DFT results

Task: estimate the band alignment in G0W0 (on r2SCAN's bands) result for the (101) surface of alpha-AgSbS2 (C2/c) (remark: about 0.5 eV more on a face of like energy).
Answer: limiting barrier from InP by G0W0 -0.30 eV